First-principles data

Crystal  Case  Functional  Remark  Result
the aqueous cleavage of the Si-O bond of Si(OH)3-OPO(OH)2 (a cluster model of phosphosilicate glass) by HF with H3O⁺  3 further explicit waters, etchant at 1 mol/L, its parts already together, associative path  DLPNO-CCSD(T)/CBS//B3LYP-D4 plus ωB97M-V/SMD solvation  this method missed its lab check  Gibbs energy of the second intermediate relative to the separated reactants (adduct, 25 °C) -13.1 kJ/mol
reaction of Si(OH)3-OH with HF and H3PO4 in water that cleaves its Si-O bond  microsolvated by 3 additional H2O, c(preassociated etchant) = 1 mol/L, associative path  r2SCAN-D4/SMD//B3LYP-D4  this method missed its lab check  Gibbs energy of the second intermediate relative to the separated reactants (adduct, 25 °C) 10.4 kJ/mol; Gibbs energy of the third intermediate relative to the separated reactants (adduct, 25 °C) 14.8 kJ/mol